Computed values

DFT-r2SCAN run on LiVO5Te (P2_12_12_1, No. 19) finished: phonon free energy at 50 K = 71 meV per atom, phonon free energy at 100 K = 69 meV per atom, phonon free energy at 200 K = 59 meV per atom, phonon free energy at 298 K = 43 meV per atom, phonon free energy at 600 K = -44 meV per atom, phonon free energy at 1000 K = -213 meV per atom
r2SCAN+rVV10 run on AgRb2AsS4 (P-1, No. 2) finished: rms vibrational amplitude of rubidium along a single axis at T = 298 K = 0.176 Å, rms vibrational amplitude of silver along a single axis at T = 298 K = 0.185 Å, rms vibrational amplitude of arsenic along a single axis at T = 298 K = 0.124 Å, rms vibrational amplitude of sulfur along a single axis at T = 298 K = 0.150 Å